{"formula": "cubic Lu2BeO4", "sg": "Fd-3m", "xc": "hybrid DFT (HSE06)", "calculated band gap [eV]": 3.59}